Calculated properties

* MgCdHgS3 [P3m1]: DFT (PBEsol) density 4.945 g cm⁻³, mean nearest-neighbor separation 2.490 Å, cell length a 4.105 Å, c 9.975 Å, average S-site bond length (4 nearest neighbors) 2.508 Å
* tetragonal zircon BVO, P = 6 GPa: DFT-LDA calculated bandgap energy 2.2 eV